Calculated properties

## Cl-covered Ge(001)-2×1, reaction Si2H6(g) + Cl* → SiH3* + SiH3Cl(g) (exchange with a surface group; the two bonds swap partners) at a surface Sn atom next to Ge, 2.56 nm² cell
r²SCAN+rVV10 results
transition-state interatomic distance of the Si–Sn bond made in the reaction: 2.87 Å
transition-state interatomic distance of the Si–Cl bond made in the reaction: 2.35 Å
d(Si–Si) at the TS (bond cleaved): 2.52 Å
TS bond length of the Sn–Cl bond that is cleaved: 3.61 Å
lower bound on the imaginary mode frequency at the first-order saddle point: 231 1/cm